CdAt2 [No. 166] by PET-MAD-S 1.6+D3(BJ) (machine-learned potential) => cell volume per atom 38 Å³ per atom
Ir12CoNi2 [No. 87] by TM => density of states N(E) averaged over approximately EF ± 0.4 eV 1.099 states/eV per atom, spin polarisation near the Fermi level -3.47 %, maximum spin magnetic moment on a single atom 1.646 μ_B
Ti2FePtSb2 [No. 122] by HSE06 => theoretical direct band gap 1.631 eV
Sr2CoReO6 [No. 14], neutral vacant Re site (Vac_Re), supercell of 40 atoms by r2SCAN (remark: not the ground state) => maximum spin magnetic moment on a single atom 2.857 μ_B
CsGdS2 [R-3m], neutral Cs vacancy, 28-atom cell, from the pure elements by r2SCAN => defect formation enthalpy ΔHf 3.4 eV
(0001) TiMo4 surface [No. 166], slab thickness = 13.6 Å by r²SCAN+rVV10 => WF 4.0 eV
Ti3Pd2Al2 [No. 166], neutral Pd on the Ti site (Pd_Ti) (next to 6 Al, 4 Pd and 4 Ti), supercell of 28 atoms by r2SCAN => mean outward relaxation of the nearest neighbours around the defect -0.016 Å, largest displacement of a host atom 0.159 Å
(1 1 1) Ti3Ga surface [No. 221], slab thickness = 13.7 Å by r²SCAN+SOC => density of states N(E) averaged over approximately EF ± 0.2 eV 1.198 states/eV per atom
(10-10) Sc3Ir2Co surface [No. 164], slab thickness = 11.6 Å by PBEsol => WF 3.4 eV
MgMnAu2, (110)-oriented film, ≈9 Å thick, Mg → Al substitution at the outermost Mg sites by HSE06 => net magnetic moment μ 1.2 Bohr magnetons per atom
Ta4Pt2CoNiCu4Al4 [I-42m] by HSE06 => theoretical E_gap 0.0 eV
ordered MgSe0.8Te0.2 [No. 119] by rVV10 => cell volume per atom 28 Å³ per atom
ordered Mg0.625Zn0.375 [No. 193], Mg-site Sn (Sn_Mg) (8-fold site), 1 out of 20 by r2SCAN => substitution energy E_sub 0.3 eV
Sc3InGa2N6 [No. 6], N-site O (O_N) (next to 3 Ga and 3 Sc), 1 out of 12 by r²SCAN+D3(BJ)+SOC => theoretical widest band gap in the vicinity of the Fermi level 1.413 eV, theoretical E_gap (HOMO-LUMO) 0.000 eV
AgPt3Cu2Al10 [No. 38] by r2SCAN => density of states N(E) averaged over approximately EF ± 0.4 eV 0.321 states/eV per atom
UFe2P2 [No. 139] by PBEsol => cell volume per atom 13 Å³ per atom
(1 1 0) MgZrNi2Bi2 surface [No. 122], slab thickness = 4.4 Å by r2SCAN => surface energy per unit area 1.1 J m⁻²
ordered Sr0.25Ca0.75ZrN2 [No. 12] by r2SCAN => density 5.261 g/cm3, average nearest-neighbor distance 2.312 Å, a-axis lattice constant 11.65 Å, b 6.686 Å, c 6.775 Å, conventional-cell β 125.0 deg
Au2Zn2In [No. 139] by r²SCAN+D3(BJ)+SOC (remark: doubtful: it includes the strain energy of another functional's geometry) => formation energy per atom -0.2 eV/atom
NaSr3Sb2H [Immm] by HSE06 => theoretical direct band gap 1.617 eV
PbCd2Se3 [C2/c], (010) surface, 12.3 Å film by HSE06 => average nearest-neighbor distance 2.750 Å, z_max − z_min of the slab's atomic positions 10.40 Å, closest atom–atom distance 2.681 Å
TiMnRhCo [F-43m], (110) surface, 4.2 Å film by r2SCAN (remark: doubtful: it includes the strain energy of another functional's geometry) => surface energy per unit area 2.2 J m⁻²
ZrRu2Si2 [No. 139] by HSE06 => theoretical E_gap 0.0 eV
(1 0 0) Fr4OCl2 surface [No. 139], slab thickness = 5.8 Å by HISS (remark: doubtful: it includes the strain energy of another functional's geometry) => surface energy per unit area 0.1 J m⁻²